AuCrS2 (No. 166), -1% isotropic strain within the (10-10) plane
functional: PBEsol
magnetic moment per atom: 0.00 Bohr magnetons per atom

Cr<sub>5</sub>Al (P4/mmm, No. 123)
functional: r²SCAN+SOC
remark: doubtful
magnetic moment per atom: 0.49 Bohr magnetons per atom

VPdSb (F-43m, No. 216), external pressure of 2.5 GPa
functional: WC
magnetic moment per atom: 0.67 Bohr magnetons per atom

K2CoF2Br2 (C2/m)
functional: r²SCAN+rVV10
magnetic moment per atom: 0.43 Bohr magnetons per atom

CoC<sub>2</sub>N<sub>2</sub>S<sub>2</sub> (C2/m, No. 12), external pressure of 2 GPa
functional: LDA
magnetic moment per atom: 0.12 Bohr magnetons per atom

Mn3Pt (Pm-3m), +3% biaxial strain in the (110) plane
functional: MVS
magnetic moment per atom: 2.83 Bohr magnetons per atom

PdNiCuSi (I-4m2), on the lattice of PdNiCuGa
functional: HSE12
magnetic moment per atom: 0.20 Bohr magnetons per atom

TaVIr2O8 (Immm)
functional: HSE06
magnetic moment per atom: 0.00 Bohr magnetons per atom